According to DFT (LDA), a (100) slab of In3PAs2 in C2 (18.9 Å slab) has an average nearest-neighbor distance of 2.547 angstrom, a separation of the film's two opposite outermost atomic planes of 17.48 angstrom and a shortest nearest-neighbor distance of 2.492 angstrom.

According to DFT-PBE, the (110) surface of L10 MnGa in P4/mmm (9.6 Å film) has an average nearest-neighbor distance of 2.630 angstrom, a separation of the film's two opposite outermost atomic planes of 8.088 angstrom and a shortest nearest-neighbor distance of 2.608 angstrom.

At the PBE+D3(BJ) level, an ultrathin sheet of 1T-hafnium(IV) sulfide (5L) shows an average nearest-neighbor distance of 2.542 angstrom, a vertical distance between the top and bottom atoms of 25.92 angstrom and an average interlayer distance d of 5.750 angstrom.

According to DFT-PBEsol, the (10-10) surface of TaN in P-62m (7.5 Å film) has an average nearest-neighbor distance of 2.074 angstrom, a separation of the film's two opposite outermost atomic planes of 5.583 angstrom and a shortest nearest-neighbor distance of 2.039 angstrom.

According to DFT-PBE, a (100) slab of VWC in Pmn21 (5.9 Å slab) has an average nearest-neighbor distance of 2.001 angstrom, a separation of the film's two opposite outermost atomic planes of 4.664 angstrom and a shortest nearest-neighbor distance of 1.915 angstrom.

At the DFT-PBE level, a (11-20) slab of La2YLuO6 in P3m1 (5.7 Å slab) shows an average nearest-neighbor distance of 2.187 angstrom, a separation of the film's two opposite outermost atomic planes of 4.411 angstrom and a shortest nearest-neighbor distance of 2.040 angstrom.

According to DFT-PBEsol, the (001) surface of tetragonal WSi2 in I4/mmm (3.9 Å film) has an average nearest-neighbor distance of 2.516 angstrom, a separation of the film's two opposite outermost atomic planes of 2.483 angstrom and a shortest nearest-neighbor distance of 2.483 angstrom.

According to DFT-PBE, the (010) surface of MgZn2O3 in Imm2 (9.8 Å film) has an average nearest-neighbor distance of 1.946 angstrom, a separation of the film's two opposite outermost atomic planes of 8.082 angstrom and a shortest nearest-neighbor distance of 1.876 angstrom.

At the DFT-PBE level, the (010) surface of CoNiSi2 in Pmc21 (11.6 Å film) shows an average nearest-neighbor distance of 2.257 angstrom, a separation of the film's two opposite outermost atomic planes of 10.67 angstrom and a shortest nearest-neighbor distance of 2.212 angstrom.

At the PBE+D3(BJ) level, an ultrathin sheet of ordered In0.75Ga0.25Se in Pm (1 monolayer) shows an average nearest-neighbor distance of 2.587 angstrom, a vertical distance between the top and bottom atoms of 5.370 angstrom, a lattice parameter a of 3.950 angstrom and a unit-cell edge length b of 6.850 angstrom.

At the DFT-PBE level, a (111) slab of cubic strontium difluoride in Fm-3m (16.9 Å slab) shows an average nearest-neighbor distance of 2.526 angstrom, a separation of the film's two opposite outermost atomic planes of 15.18 angstrom and a shortest nearest-neighbor distance of 2.516 angstrom.

According to DFT-PBE, a (010) slab of InGaS3 in Cm (7.7 Å slab) has an average nearest-neighbor distance of 2.301 angstrom, a separation of the film's two opposite outermost atomic planes of 7.548 angstrom and a shortest nearest-neighbor distance of 2.206 angstrom.

At the DFT-PBE level, a (010) slab of In2Sb2SeTe5 in Cm (8.5 Å slab) shows an average nearest-neighbor distance of 2.772 angstrom, a separation of the film's two opposite outermost atomic planes of 8.930 angstrom and a shortest nearest-neighbor distance of 2.604 angstrom.

According to DFT-PBEsol, a thin (001)-oriented layer of cadmium monoxide (around 12 angstroms thick, outermost cadmium swapped out for iron) has an average nearest-neighbor distance of 2.176 angstrom, a vertical distance between the top and bottom atoms of 9.264 angstrom and a d_NN between a substituted site and the rest of the film of 1.993 angstrom.

According to DFT-PBEsol, the (001) surface of Ga2Al2GeO8 in C2/m (22.9 Å film) has an average nearest-neighbor distance of 1.833 angstrom, a separation of the film's two opposite outermost atomic planes of 22.26 angstrom and a shortest nearest-neighbor distance of 1.742 angstrom.

At the PBE+D3(BJ) level, an ultrathin sheet of indium(II) telluride in R3m (3L) shows an average nearest-neighbor distance of 2.825 angstrom, a vertical distance between the top and bottom atoms of 22.98 angstrom and an average interlayer distance d of 8.692 angstrom.

According to DFT-PBEsol, a (010) slab of lanthanum orthoantimonate in Pbcn (12.9 Å slab) has an average nearest-neighbor distance of 2.031 angstrom, a separation of the film's two opposite outermost atomic planes of 10.89 angstrom and a shortest nearest-neighbor distance of 1.925 angstrom.

At the DFT-PBE level, a (110) slab of KTlI2 in P4/mmm (12.2 Å slab) shows an average nearest-neighbor distance of 3.578 angstrom, a separation of the film's two opposite outermost atomic planes of 9.162 angstrom and a shortest nearest-neighbor distance of 3.488 angstrom.

At the DFT-PBE level, a (10-10) slab of ScVC2 in R-3m (3.5 Å slab) shows an average nearest-neighbor distance of 1.918 angstrom, a separation of the film's two opposite outermost atomic planes of 2.593 angstrom and a shortest nearest-neighbor distance of 1.539 angstrom.

According to DFT-PBE, a (100) slab of PtNiSi2 in Pmn21 (3.5 Å slab) has an average nearest-neighbor distance of 2.247 angstrom, a separation of the film's two opposite outermost atomic planes of 1.739 angstrom and a shortest nearest-neighbor distance of 2.201 angstrom.

According to DFT-PBE, a (100) slab of PdSn in Pnma (12.3 Å slab) has an average nearest-neighbor distance of 2.705 angstrom, a separation of the film's two opposite outermost atomic planes of 11.55 angstrom and a shortest nearest-neighbor distance of 2.654 angstrom.

According to DFT-PBEsol, a (100) slab of AuCuSn8 in C222 (6.4 Å slab) has an average nearest-neighbor distance of 2.627 angstrom, a separation of the film's two opposite outermost atomic planes of 4.644 angstrom and a shortest nearest-neighbor distance of 2.560 angstrom.

At the DFT-PBEsol level, a (001) slab of iridium(IV) oxide in P42/mnm (7.9 Å slab) shows an average nearest-neighbor distance of 1.924 angstrom, a separation of the film's two opposite outermost atomic planes of 6.344 angstrom and a shortest nearest-neighbor distance of 1.891 angstrom.

According to DFT-PBE, a (100) slab of CoNiGeSi in P21 (13.7 Å slab) has an average nearest-neighbor distance of 2.314 angstrom, a separation of the film's two opposite outermost atomic planes of 13.16 angstrom and a shortest nearest-neighbor distance of 2.210 angstrom.